Simulation summary

In4AlGaAs6 (Cm) | r²SCAN (remark: doubtful: it includes the strain energy of another functional's geometry) | ΔE_mix vs. Imm2 In2GaAs3 and Imm2 In2AlAs3: 0.499 meV per atom